non-crystalline InGaZnO₄ formed by cooling at 270 kelvin per picosecond, In atom (neighbours O at 2.06, 2.07, 2.13, 2.16 and 2.24 Å; nearest metal Zn at 2.87 Å; 7.41 Å from the defect) at an O vacancy holding one H (charge 0; as H on metal; the missing O was bonded to 2 In and 2 Zn; nearest metals Zn at 1.7 Å, Zn at 1.7 Å, In at 2.7 Å, Ga at 3.0 Å and In at 3.2 Å) by HSE06 on r2SCAN geometries (remark: a learned potential made the glass; the structure isn't a minimum in HSE06; it may ionize in a larger cell; this form is never the stable one in HSE06) -> s-like net spin within the atom's PAW radius 0.003 electrons, p-orbital spin population in the atom's PAW sphere 0.002 electrons, on-site d spin population (PAW sphere) 0.001 electrons